Simulation summary

PET-MAD-S 1.6 (machine-learned potential) predicts that RbLiPbCl₆ (#149) has a bulk modulus of 14 GPa.

DFT (PBEsol) gives Be₃HgTe₄ (#215) a bulk modulus of 55 GPa.

PET-OMAD-S (machine-learned potential) predicts that ordered Sc₄Al₀.₅In₀.₅BiN₂ (#44) has a bulk modulus of 105 GPa.

DFT (r2SCAN) gives Cd₃Se₂Te (#119) a bulk modulus of 48 GPa.

DFT (PBEsol) predicts that Ca6Pt5Au (Immm) has a bulk modulus of 77 GPa.

MACE-MPA-0 (machine-learned potential) predicts that LiAuHg₄In₂S₈ (#6) has a bulk modulus of 30 GPa.

DFT (PBEsol) gives Pt₆Cu₅Al (#65) a bulk modulus of 224 GPa.

DFT (PBEsol) gives rocksalt HgTe (#225) a bulk modulus of 60 GPa. In the lab, HgTe (phase not stated) shows a bulk modulus of 47.6 GPa (4 K, adiabatic).

DFT (PBEsol) predicts that InCu₇O₄ (#12) has a bulk modulus of 89 GPa.

DFT (PBEsol) gives Sr₂P₂O₇ (#12) a bulk modulus of 81 GPa.

DFT (PBEsol) predicts that VPd2Zn (P4/mmm) has a bulk modulus of 192 GPa.

DFT (PBEsol) predicts that Rb₂NaIrBr₆ (#164) has a bulk modulus of 9 GPa.